First-principles data

Task: estimate the ωB97X-D3(BJ) result for gaseous C6H5Br⁻ (doublet, anion of: bromobenzene).
Answer: C-Br bond length 2.740 Å, shortest C-C bond length 1.381 Å, longest C-C bond length 1.396 Å and C-H bond length 1.087 Å

Task: estimate the CCSD(T)//ωB97X-D3(BJ) result for the gas-phase dissociation GaMeCl2 → GaMeCl + Cl (remark: not checked against measurements).
Answer: bond dissociation energy at 0 K 4.41 eV

Task: estimate the RPBE on r²SCAN+rVV10 geometries result for a lone Co atom on free-standing graphene with a single C vacancy, strained by +4% biaxially (remark: not checked against measurements; leaving the opening costs more).
Answer: barrier to pass through the sheet from where it lands 1.57 eV

Task: estimate the detailed balance with unit sticking on optB88-vdW//rev-vdW-DF2 result for BI3 adsorbed on Mo(111) (remark: the same calculation in rev-vdW-DF2 missed its lab check on binding energies).
Answer: log10 of the desorption rate constant in s⁻¹ (200 °C) -10.0, log10 of the desorption rate constant in s⁻¹ (300 °C) -5.6 and log10 of the desorption rate constant in s⁻¹ (400 °C) -2.5

Task: estimate the HSE06+rVV10 on r²SCAN+rVV10 geometries result for one Cd atom on free-standing graphene with a divacancy (remark: not checked against measurements; a trap on the path costs more to leave).
Answer: barrier to pass through the sheet from where it lands 1.16 eV

Q: What does r²SCAN+rVV10 give for rutile TiO2 with 1 Zr for Ti in 8 formula units ((001) film at +2% biaxial strain, space group C2, the ideal rutile cell's axes a ≤ b) (remark: not checked against measurements; functionals disagree on how polar it is; the cell is polar, so this may be a frozen ferroelectric's response; undoped rutile TiO2 comes out much too soft; includes local shifts around the defects)?
A: The ionic polarization from formal charges is 5.0 μC/cm².

Q: What does TASK give for interstitial H atom in the vicinity of the a-Al2O3/a-InGa3Zn2O8 interface (5.7 Å into the amorphous Al2O3 from interface 2, bonded to 1 O at charge +1, bonded to 2 Al at charge -1) (remark: one site in one model; one charge is only metastable; its depth differs with its charge; the same calculation in HSE06 missed its lab check)?
A: The transition level above valence band of amorphous InGa3Zn2O8 (+1/-1) is 3.08 eV.

Q: What does r²SCAN+rVV10//rev-vdW-DF2 give for cyclo[CH(SiH3)CHCHCHCH] adsorbed on Si/Ti-terminated C54-TiSi2(131) (axes a < b < c) (remark: the same calculation in rev-vdW-DF2 missed its lab check on binding energies)?
A: The harmonic free energy of adsorption at 10 Pa (200 °C) is -1.03 eV, the harmonic free energy of adsorption at 10 Pa (300 °C) is -0.72 eV and the harmonic free energy of adsorption at 10 Pa (400 °C) is -0.41 eV.

Task: estimate the B2GP-PLYP-D3(BJ)//ωB97X-D3(BJ) result for the gas-phase dissociative electron attachment e⁻ + ZrEtCl3 → ZrCl3⁻ + C2H5 (remark: not checked against measurements; a ground state's spin is unsure; spin-contaminated).
Answer: thermochemical threshold energy at 0 K 1.55 eV

Q: What does r²SCAN+rVV10 give for wurtzite GaN with 12.5% Li and 25% Ti on the cation sublattice (stress-free, one quasi-random Ga30Ti12Li6N48 cell, single domain) (remark: not checked against measurements; functionals disagree widely)?
A: The piezoelectric constant e33 is 1.38 C/m².

Q: What does r²SCAN+rVV10 give for the reaction EtI → I* + C2H5* (EtI = iodoethane) on amorphous Al2O3 with 7.2 OH per nm² (1.11 nm² cell) (remark: not checked against measurements; one patch of a glass that a learned potential made; other bonds change too; the slab has a lower form)?
A: The reaction energy (from the separated reactants to the adsorbed products, with the surface annealed) is -0.35 eV.

Q: What does PBE0-D3(BJ)//ωB97X-D3(BJ) give for the gas-phase ion-pair formation e⁻ + SiOBr → SiBr⁺ + O⁻ + e⁻ (remark: not checked against measurements)?
A: The thermochemical threshold energy at 0 K is 11.52 eV.

Q: What does HSE06 hybrid DFT give for diffusion of interstitial bromine in zincblende Si0.5Ge0.5 (an ordered alloy, path: the lowest for long-range travel, charge +1) (remark: a rival form or path lies close; an unconfirmed saddle; not checked against measurements)?
A: The lowest principal value of the saddle's elastic dipole less the ground state's orientation average (positive if it expands the crystal) is -3.7 eV, the middle principal value of the saddle's elastic dipole less the ground state's orientation average (positive if it expands the crystal) is 0.3 eV and the highest principal value of the saddle's elastic dipole less the ground state's orientation average (positive if it expands the crystal) is 9.4 eV.

Task: estimate the r²SCAN + spin-orbit coupling + Boltzmann transport with a constant mean free path result for TiCuGe in Pnma (r2SCAN structure, axes b < a < c) (remark: the same calculation in r2SCAN missed its lab check).
Answer: ordinary weak-field Hall coefficient at 295 K (negative if electron-like) (field along a) 0.781 ×10⁻¹⁰ m³/C, ordinary weak-field Hall coefficient at 295 K (negative if electron-like) (field along b) 4.53 ×10⁻¹⁰ m³/C, ordinary weak-field Hall coefficient at 295 K (negative if electron-like) (field along c) 1.39 ×10⁻¹⁰ m³/C and ordinary weak-field Hall coefficient at 295 K (negative if electron-like) (averaged over directions) 2.23 ×10⁻¹⁰ m³/C

Q: What does r²SCAN+rVV10 give for HCOOH adsorbed on silicon (100)-(2×1) terminated with one Cl per dimer atom (coverage 0.85 per nm², intact) (remark: at best metastable, as a reacted form is lower in r2SCAN+rVV10)?
A: The net Bader charge on the adsorbate is 0.00 e and the vacuum level shift on adsorption is 0.02 eV.

Q: What does HSE06 on r²SCAN+rVV10 geometries give for HfO2, orthorhombic Pbca, antipolar, V_O site fraction 1.56%, uncompensated (stress-free, Hf32O63 cell) (remark: not checked against measurements)?
A: The energy relative to the polar Pca21 phase is -13.9 meV per formula unit.

Task: estimate the ωB97X-D3(BJ) result for gaseous Zn(allyl)Cl (name: (allyl)chlorozinc).
Answer: zero-point energy 1.945 eV

Q: What does GGA-PBEsol give for GaN (wurtzite), Lu content 25% of cation sites (stress-free, one quasi-random Ga36Lu12N48 cell) (remark: not checked against measurements)?
A: The longitudinal sound speed along c at open circuit is 6.02 km/s.

Task: estimate the PBE0-D3(BJ)//ωB97X-D3(BJ) result for electron-impact ion-pair formation from gas-phase WCl3Br2 giving WCl2Br2⁺ and Cl⁻ (remark: not checked against measurements).
Answer: thermochemical threshold energy at 0 K 7.13 eV

Q: What does optB88-vdW//r²SCAN+rVV10 give for the reaction MoCl5 → MoCl4* + Cl* at a full inhibitor layer of pivalic acid (bound by tBuCOOH → C5H9O2* + ½ H2; 3.9 per nm²), less one molecule per cell, on clean TiN(100) surface (1.78 nm² cell) (remark: not checked against measurements)?
A: The transition-state energy (relative to the separated reactants) is -0.96 eV and the shift of the transition-state energy by the inhibitor (inhibited less uninhibited surface, each at its best site) is 4.11 eV.

Task: estimate the harmonic transition-state theory on r²SCAN+rVV10//rev-vdW-DF2 result for the reaction Ni(iPr-amd)* + H* → Ni* + HiPr-amd* on Al/Ni-terminated NiAl(110) (HiPr-amd: N,N'-diisopropylacetamidine, iPr-amd: N,N'-diisopropylacetamidinate) (remark: the same calculation in rev-vdW-DF2 missed its lab check on barriers; the saddle is only one stage's, and another may be higher; a much lower path may exist; DFT didn't follow the whole path).
Answer: log10 of the forward rate constant in s⁻¹ (200 °C, per site at unit coverages) -3.9, log10 of the forward rate constant in s⁻¹ (300 °C, per site at unit coverages) -0.9, log10 of the forward rate constant in s⁻¹ (400 °C, per site at unit coverages) 1.2 and log10 of the backward rate constant in s⁻¹ (300 °C, per site at unit coverages) 6.2

Q: What does transition-state theory on optB88-vdW//r²SCAN+rVV10 give for MoO2Cl2 adsorbed on a full inhibitor layer of (dimethylamino)trimethylsilane (bound by SiMe3(NMe2) + H* → SiC3H9* + C2H7N; 2.7 per nm²) on OH-terminated a-WO3 (4.1 OH/nm²) as a model for tungsten native oxide (1.46 nm² cell, gas at 10 Pa) (remark: not checked against measurements; one patch of a glass that a learned potential made; with estimated vibrations)?
A: The log10 of the equilibrium fractional coverage by the intact molecule, ignoring reactions (400 °C) is -9.4.

Q: What does LAK on r²SCAN geometries give for a Ga atom (bonded to 5 O; to 4 O without the defect; 2.95 Å from the defect) at interstitial H (charge -1; as a hydroxyl; nearest metals Zn at 2.6 Å, In at 2.7 Å, In at 2.7 Å, In at 2.7 Å and In at 2.9 Å) in InGaZnO4 quenched into the amorphous state at 270 K ps⁻¹ (remark: such values missed their lab check; a learned potential made the glass; it may ionize in a larger cell; metals trap two of the electrons, and in HSE06 such forms are almost never as stable as charge +1; the sign means little, as η is near 1)?
A: The quadrupole coupling C_Q of ⁷¹Ga is -16.0 MHz.

Task: estimate the scalar-relativistic r²SCAN result for an isolated neutral Si–Ca atom pair (lowest electronic state found, spin-unrestricted) (remark: spin-contaminated, so the true ground state's may differ).
Answer: net number of unpaired spins (2.2 Å apart) 2 and net number of unpaired spins (2.4 Å apart) 2